diamond-cubic Ge (Fd-3m), Ni on Ge's site, net spin 2 μB at charge 0 and 1 μB at charge -1 by r²SCAN (remark: the spin is unsure) → total mass-weighted distortion ΔQ (0/-1) 2.98 amu^½ Å, maximum displacement of any atom between the q = 0 and q = -1 geometries 0.15 Å
β-Si3N4 (P63/m), Re on Si's site, net spin 0 μB at charge -3 and 1 μB at charge -4 by HSE06 (remark: one charge is never the lowest (negative U); an unsure charge correction) → total mass-weighted distortion ΔQ (-3/-4) 1.90 amu^½ Å, maximum displacement of any atom between the q = -3 and q = -4 geometries 0.25 Å
alpha-Al2O3 (R-3c), P on O's site, net spin 1 μB at charge 0 and 0 μB at charge -1 by HSE06 → total mass-weighted distortion ΔQ (0/-1) 1.23 amu^½ Å, maximum displacement of any atom between the q = 0 and q = -1 geometries 0.12 Å
alpha-quartz SiO2 (P3221), Y on Si's site, net spin 1 μB at charge 0 and 0 μB at charge -1 by DD-r2SCAN (remark: it has rearranged away from the named sites) → total mass-weighted distortion ΔQ (0/-1) 11.74 amu^½ Å, maximum displacement of any atom between the q = 0 and q = -1 geometries 1.02 Å
monoclinic hafnium(IV) oxide (P2_1/c, monoclinic), Br_O, O site in a shell of 3 Hf, mean radius 2.08 Å, charge states +1 and 0 with net moments of 0 μB and 1 μB respectively by r²SCAN → total mass-weighted distortion ΔQ (+1/0) 2.08 amu^½ Å, maximum displacement of any atom between the q = +1 and q = 0 geometries 0.16 Å
InGaZnO4 (P2/m), Li on Zn's site next to interstitial H, with its cations ordered, net spin 1 μB at charge +1 and 0 μB at charge 0 by HISS → total mass-weighted distortion ΔQ (+1/0) 2.92 amu^½ Å, maximum displacement of any atom between the q = +1 and q = 0 geometries 0.16 Å
wurtzite gallium mononitride, Ni_i, total spin moment of 1 μB in the +1 charge state and 0 μB in the 0 charge state by DD-r2SCAN → total mass-weighted distortion ΔQ (+1/0) 4.17 amu^½ Å, maximum displacement of any atom between the q = +1 and q = 0 geometries 0.41 Å
an O vacancy near the interface of amorphous SiO2 on amorphous InGaZnO4 (model 2), 2.1 Å into the amorphous InGaZnO4 from interface 2, at a site bonded to 1 Ga + 2 In + 1 Zn by HSE06 (remark: one site in one model; one charge is only metastable; the glass itself may hold the carrier; not converged with the cell's size; a lower structure may be missing; this method missed its lab check; includes rebonding) → mass-weighted distortion ΔQ (+2/0) 19.1 amu^½ Å